* CaCu5-type Cu<sub>5</sub>Sr: TASK (remark: not checked against measurements) ballistic conductance per area (across the (0001) plane) 0.864 ×10¹⁵ S/m², ballistic conductance per area (across the (10-10) plane) 0.526 ×10¹⁵ S/m², ballistic conductance per area (across the (11-20) plane) 0.548 ×10¹⁵ S/m², ballistic conductance per area (across the (10-11) plane) 0.779 ×10¹⁵ S/m², ballistic conductance per area (mean over all planes) 0.676 ×10¹⁵ S/m²
* A15 AlNb<sub>3</sub>: DFT-PBEsol (remark: not checked against measurements; the lattice has imaginary phonons at 295 K in one or more functionals) ballistic conductance per area (across the (001) plane) 0.945 ×10¹⁵ S/m², ballistic conductance per area (across the (110) plane) 0.992 ×10¹⁵ S/m², ballistic conductance per area (across the (111) plane) 0.999 ×10¹⁵ S/m², ballistic conductance per area (mean over all planes) 0.984 ×10¹⁵ S/m²
* zinc-blende GaP (space group F-43m), vacancy of Ga, in its lowest form at each charge: DD-r²SCAN (remark: not checked against measurements) transition level above valence band (-2/-3) 1.17 eV, pressure coefficient of the transition level's height above the valence band (-2/-3) -6 meV/GPa, pressure coefficient of the transition level's depth below the conduction band (-2/-3) -12 meV/GPa
* the gas-phase ligand exchange Hf(CH3O)4 + Al(CH3)3 → Hf(CH3O)3(CH3) + Al(CH3O)(CH3)2: collision-limit rate theory on CCSD(T)//ωB97X-D3(BJ) (remark: not checked against measurements; no saddle was found, and the real rate may be far lower; one step's saddle wasn't found in DFT; the pair may be trapped as a complex) log10 of an upper bound on the rate constant in cm³ molecule⁻¹ s⁻¹ (100 °C, high-pressure limit) -11.9, log10 of an upper bound on the rate constant in cm³ molecule⁻¹ s⁻¹ (200 °C, high-pressure limit) -11.1, log10 of an upper bound on the rate constant in cm³ molecule⁻¹ s⁻¹ (300 °C, high-pressure limit) -10.5, log10 of an upper bound on the rate constant in cm³ molecule⁻¹ s⁻¹ (400 °C, high-pressure limit) -10.1
* extra zinc atom in amorphous SiOₓ where x = 1.75, in charge state +2, E<sub>F</sub> = (E<sub>VBM</sub> + E<sub>CBM</sub>)/2, averaged over the most favourable site per cell: r²SCAN+rVV10 on r²SCAN geometries (remark: not checked against measurements; the glass is a bond-switching model) solution energy (against bulk Zn) 4.07 eV, solution energy (against a free Zn atom) 2.38 eV
* Rh<sub>2</sub>KP<sub>2</sub> (space group I4/mmm, No. 139), DFT-r2SCAN optimised crystal structure: PBEsol + Boltzmann transport with a constant mean free path (remark: not checked against measurements) transverse orbital magnetoresistance Δρ/ρ (averaged over three axes, with field times mean free path at 100 T nm) 0.87 %, transverse orbital magnetoresistance Δρ/ρ (averaged over three axes, with field times mean free path at 1000 T nm) 38 %, longitudinal orbital magnetoresistance Δρ/ρ (averaged over three axes, with field times mean free path at 100 T nm) 0.26 %, longitudinal orbital magnetoresistance Δρ/ρ (averaged over three axes, with field times mean free path at 1000 T nm) 10 %
* WCl<sub>6</sub> on clean C54-TiSi<sub>2</sub>(001), coverage 0.64 per nm², reacted: split into WCl3 (on Si and Ti) and 3 × Cl (on Ti), 3 W-Cl bonds opened: r²SCAN+rVV10 (remark: not checked against measurements; the thin slab distorts; the surface is metastable, as it has a lower form; other products may be lower) reactive adsorption energy from the gas (negative if exothermic) -8.89 eV
* (001) germanium with a nitrided GeO<sub>2</sub> dielectric, O atom (bonded to 2 Ge at 1.75 to 1.76 Å with an angle of 120°; 5.0 Å into the amorphous GeO2 from the interface) in a stack: r²SCAN ΔSCF on HSE06 geometries (remark: atoms' shifts narrowly missed their lab check; one small model of the interface) core-level O 1s binding-energy shift (relative to the mean line inside the amorphous GeO2) -0.16 eV
* amorphous mixed oxide of indium, gallium and zinc in the atomic proportions 2:3:1, Zn atom (neighbours O at 1.93, 1.93, 2.03 and 2.10 Å; nearest metal Ga at 2.74 Å; 2.23 Å from the defect) at an O vacancy (charge +1; the missing O was bonded to 2 In, 1 Ga and 1 Zn; nearest metals In at 1.9 Å, Zn at 2.2 Å, In at 2.4 Å, Ga at 2.6 Å and Ga at 3.7 Å): LAK on r²SCAN geometries (remark: a learned potential made the glass; it may ionize in a larger cell; this form is never the stable one in HSE06) net s spin on the atom (in its PAW sphere) 0.004 electrons, net p spin on the atom (in its PAW sphere) 0.003 electrons, net d spin on the atom (in its PAW sphere) 0.009 electrons
* surface reaction CH<sub>2</sub>NH(ad) → CH<sub>2</sub>(ad) + NH(ad) on Si-terminated MoSi<sub>2</sub>(10-11) (hexagonal phase): rev-vdW-DF2 (remark: not checked against measurements) reaction energy (each species adsorbed separately) -0.55 eV
* aqueous conversion of [Co(C3H4N2)(OH)(H2O)4]⁺ (octahedral, quartet, ligand bound by 1 ring N, protonated at ring N) to [Co(C3H4N2)(OH)(H2O)2]⁺ (tetrahedral, quartet, ligand bound by 1 ring N, protonated at ring N), balanced by liquid water; ligand, in any protonation state: imidazole: LC-ωPBE-D3(BJ)/SMD//B3LYP-D4 with no outer waters (remark: not checked against measurements) standard Gibbs energy change at 25 °C -13.6 kJ/mol
* hydrogen–scandium neutral-atom pair in isolation, in the lowest electronic state located: scalar-relativistic r²SCAN highest occupied orbital energy (0.05 Å apart) -2.88 eV, highest occupied orbital energy (0.07 Å apart) -2.87 eV, highest occupied orbital energy (0.1 Å apart) -2.84 eV, highest occupied orbital energy (0.125 Å apart) -2.78 eV, highest occupied orbital energy (0.15 Å apart) -2.71 eV, highest occupied orbital energy (0.2 Å apart) -3.04 eV
* 1H-WS<sub>2</sub> monolayer, free-standing, with one top-side S point vacancy and one Ru atom, adsorbed from above: r²SCAN+rVV10 (remark: this method missed its lab check) height above the sheet's mid-plane 1.94 Å
* the reaction Mo(N(CH3)2)4(g) + 8 N2O(g) → Mo(s) + 8 CO(g) + 12 H2(g) + 10 N2(g): r²SCAN+rVV10//rev-vdW-DF2 (remark: this method missed its lab check, putting depositions too far uphill) electronic reaction energy -4.87 eV, reaction free energy with each gas at 1 bar (200 °C) -22.07 eV, reaction free energy with each gas at 1 bar (300 °C) -24.98 eV, reaction free energy with each gas at 1 bar (400 °C) -27.92 eV
* CCHCHC adsorbed on Ru(0001): r²SCAN+rVV10//rev-vdW-DF2 (remark: the same calculation in rev-vdW-DF2 missed its lab check) formation energy (against CH4(g) and H2(g)) 3.81 eV
* gaseous Si(OH)(OtBu)3, name: tris(tert-butoxy)(hydroxy)silane: ωB97M-V without VV10//ωB97X-D3(BJ) (remark: not checked against measurements) mean static electronic polarizability 27.3 Å³